Calculated properties

Within PBEsol on HSE06 geometries, an interstitial Ir atom (Ir(i)) in 4H-SiC (4H polytype, charge +2, spin 1/2, about Cs symmetry, nucleus: Si with 4 C at 1.86 to 1.88 Å, 4.03 Å from the atom with the most spin) (remark: this charge is never the stable one; sensitive to the k-mesh; the isotropic part lacks core polarization) is found to have a ²⁹Si isotropic hyperfine coupling constant of -63.8 MHz and an anisotropic ²⁹Si hyperfine constant b (A∥ = a + 2b) of -7.36 MHz.
Within DD-PBE0 on HSE06 geometries, the Au-Cr pair (Au(Si)–Cr(i)) in Si (charge +1, spin 1, about C3v symmetry, nucleus: Si with 4 Si at 2.34 to 2.41 Å and 1 Cr at 2.50 Å, 2.5 Å from the atom with the most spin, mean of 3 alike) (remark: may be spin-contaminated; the isotropic part lacks core polarization) is found to have a ²⁹Si isotropic hyperfine coupling constant of 19.3 MHz and an anisotropic ²⁹Si hyperfine constant b (A∥ = a + 2b) of 2.40 MHz.